DFT results

Compound, Space group, Method, Remark, Result
Zr5Sn, Cmmm, r2SCAN, -, average Bader volume of Zr 21.1 Å³; average Bader volume of Sn 30.9 Å³
SrCu2Zn4, I4/mmm, r2SCAN, -, DOS at E_F 0.30 per eV per atom
Y2InS, R-3m, r2SCAN+rVV10, -, Y–S nearest-neighbor distance 2.74 angstrom; Y–In nearest-neighbor distance 3.17 angstrom
YZrRu6B4, Pmmm, r2SCAN, -, site-projected magnetic moment of Zr 0.14 μ_B
WFeB2, Amm2, r2SCAN, -, absolute local spin moment on Fe including SOC 2.17 μ_B; net spin moment μ_S from a spin-orbit calculation 2.23 μB per formula unit
CuZnF6, P-31c, r2SCAN, "metallic, and in good metals electrons carry most of the heat", bulk/shear modulus ratio 1.55; longitudinal speed of sound 4.73 km s⁻¹; transverse elastic wave velocity v_t 2.78 km s⁻¹; average elastic wave velocity v_m 3.08 km s⁻¹; Debye temperature (Θ_D) 411 K; glass limit of κ_lat 1.1 W/m-K
CdZn2Cl6, C2/c, r2SCAN+rVV10, -, average Bader volume of Cd 16.7 Å³; average Bader volume of Zn 12.2 Å³; average Bader volume of Cl 30.6 Å³
Zr2CBi, R-3m, r2SCAN, -, reflectance at 450 nm 45 %; reflectance at 550 nm 56 %; reflectance at 633 nm 51 %; reflectance at 650 nm 50 %
CaCo2B2N, I4/mmm, r2SCAN, -, DOS at E_F 0.38 per eV per atom
WNi6Zn, P4/mmm, r2SCAN, -, D(E_F) with spin-orbit interaction 0.15 per eV per atom; cohesion energy calculated with SO coupling 4.68 eV per atom
BaPt2Al2, P21/c, r2SCAN, -, Ba 5d projected DOS at the Fermi level (states/eV per Ba atom) 0.49; Pt 5d projected DOS at the Fermi level (states/eV per Pt atom) 0.16; Al 3p projected DOS at the Fermi level (states/eV per Al atom) 0.44
La2CuAlSe5, Cmc21, r2SCAN, -, average Bader volume of La 21.5 Å³; average Bader volume of Cu 14.3 Å³; average Bader volume of Al 6.2 Å³; average Bader volume of Se 31.0 Å³
Mg3Rh3Si8, F-43m, r2SCAN, -, volume 16.1 Å^3/atom
sodium octahydrotriborate, Pmn21, r2SCAN+rVV10, -, second-order elastic constant C44 10.8 GPa; second-order elastic constant C55 11.7 GPa; second-order elastic constant C66 11.5 GPa
Pd4SbAs, Cmc21, r2SCAN, -, C_abs/V of a small sphere in water (400–700 nm) 19 μm²/μm³; C_abs/V of a small sphere in water (700–1350 nm) 4.4 μm²/μm³
Ni(BrO4)2·6H2O, P-3, r2SCAN+rVV10, -, magnetization 0.090 T